Computed values

Crystal & Symmetry & Case & Functional & Result \\
\hline
Ta₃W₄Mo₂ (101̄0) surface & P3̄m1 & 7.8 Å thick layer & r2SCAN & average distance from each atom to its closest neighbor 2.617 angstrom; slab thickness between the outermost nuclei 6.465 angstrom; closest atom–atom distance 2.498 angstrom \\
AgInTiS₃ (010) surface & Cmcm & 15.1 Å thick layer & r2SCAN & average distance from each atom to its closest neighbor 2.447 angstrom; slab thickness between the outermost nuclei 13.12 angstrom; closest atom–atom distance 2.315 angstrom \\
Nb₄VMn₅ (101) surface & P4/mmm & 8.8 Å thick layer & r2SCAN & average distance from each atom to its closest neighbor 2.457 angstrom; slab thickness between the outermost nuclei 8.057 angstrom; closest atom–atom distance 2.262 angstrom \\
NbRh₄Al₅ (110) surface & P4/mmm & 4.2 Å thick layer & r2SCAN & average distance from each atom to its closest neighbor 2.527 angstrom; slab thickness between the outermost nuclei 2.122 angstrom; closest atom–atom distance 2.482 angstrom \\
B1 NdN (110) surface & - & 3.5 Å thick layer & PBEsol & average distance from each atom to its closest neighbor 2.175 angstrom; slab thickness between the outermost nuclei 1.715 angstrom; closest atom–atom distance 2.175 angstrom \\
TiTa2Ge6 & C222 & (001) surface, 6.7 Å film & r2SCAN & average distance from each atom to its closest neighbor 2.599 angstrom; slab thickness between the outermost nuclei 4.846 angstrom; closest atom–atom distance 2.557 angstrom \\
SnBiSbTe4 & P2/m & sheet, 2 layers & r2SCAN+rVV10 & average distance from each atom to its closest neighbor 3.054 angstrom; vertical height h between the lowest and highest atoms 25.25 angstrom; average interlayer distance d 14.10 angstrom \\
Hf₅Ru₄Co (110) surface & P4/mmm & 4.5 Å thick layer & r2SCAN & average distance from each atom to its closest neighbor 2.592 angstrom; slab thickness between the outermost nuclei 2.237 angstrom; closest atom–atom distance 2.502 angstrom \\
Fe₅Pt₅Pd₂ (100) surface & C2/m & 12.1 Å thick layer & PBEsol & average distance from each atom to its closest neighbor 2.558 angstrom; slab thickness between the outermost nuclei 10.65 angstrom; closest atom–atom distance 2.462 angstrom \\
La2Ir2Ni & Immm & (100) surface, 6.4 Å film & r2SCAN & average distance from each atom to its closest neighbor 2.602 angstrom; slab thickness between the outermost nuclei 4.776 angstrom; closest atom–atom distance 2.379 angstrom \\
CuIn2Sn2 & C2/c & (010) surface, 11.5 Å film & PBEsol & average distance from each atom to its closest neighbor 2.715 angstrom; slab thickness between the outermost nuclei 8.796 angstrom; closest atom–atom distance 2.653 angstrom \\
half-Heusler HfRuSb (110) surface & - & 4.4 Å thick layer & r2SCAN & average distance from each atom to its closest neighbor 2.503 angstrom; slab thickness between the outermost nuclei 2.462 angstrom; closest atom–atom distance 2.395 angstrom \\